Formula, Space group, System, Functional, Remark, Result
rhombohedral Ta3WO6 (tantalum tungsten oxide), R3, "Ta-site Nb (Nb_Ta) (site 3 of 3), 1 in 12", vdW-DF-cx, doubtful: it includes the strain energy of another functional's geometry, ΔE_sub -0.17 eV
Rb2NiCl5, I4mm, "K substituting for Rb, 1 in 8", r²SCAN, -, lattice parameter a 7.089 Å; unit-cell parameter c 9.320 Å; avg. dopant–NN distance (10 neighbors) 3.416 Å; ΔV/V (per-atom volumes) -0.868 %
trigonal Ag-Cu-Al compound AgCuAl4, P3m1, "(11-20) facet, 5.7 Å film", r²SCAN+rVV10, "doubtful: the cells may differ in a second way, such as a distortion that only some of them made, so their differences needn't come from the stated change", DOS within ~0.2 eV of E_F 0.323 states/eV per atom
tetragonal Y-Zr-Pt compound YZr2Pt9, P4/mmm, "neutral vacancy on the Pt sublattice (V_Pt) (site 3 of 4), 24-atom cell, from the pure elements", vdW-DF2, doubtful: it includes the strain energy of another functional's geometry, defect formation energy 0.97 eV